HfSe₃, neutral hafnium vacancy (V_Hf) in a sheet, 32-atom cell
functional: TM
remark: doubtful
electron work function: 5.42 eV

NiGaAlO4 (Imma), Cd substituting for Ga, 1 in 4
functional: PBEsol+DMFT
remark: not the ground state
maximum long-time d-shell magnetic moment in the paramagnetic phase: 1.835 μB
max. d-shell μ_inst: 1.879 μB

W₄Ta₂Ti (C2/m)
functional: PET-MAD-S 1.6 (machine-learned potential)
formation energy from the elements: -0.06 eV atom⁻¹

BaSrCo3O5 (Imm2)
functional: PET-OMat-S (machine-learned potential)
cell volume per atom: 13.9 A^3/atom

GeSi₃C₃Sn (P3m1), neutral germanium interstitial (Geᵢ), 48-atom cell
functional: r²SCAN
remark: doubtful: the cells may differ in a second way, such as a distortion that only some of them made, so their differences needn't come from the stated change
largest host-atom relaxation distance: 1.944 Å

K₂RbP (Fm-3m)
functional: PET-MAD-S 1.6 (machine-learned potential)
remark: without LO-TO splitting
ω_max(Γ): 140 cm⁻¹

HfIn₂MnO₆ (R3)
functional: PBEsol+DMFT
maximum long-time d-shell magnetic moment in the paramagnetic phase: 4.853 μB
max. d-shell μ_inst: 4.868 μB

Sb₁₀Se₃ (R-3m), substitutional bromine on the selenium site (Br_Se) (6-fold site), 1 in 12
functional: rVV10
density of states within about 0.4 eV of the Fermi energy: 0.228 states/eV per atom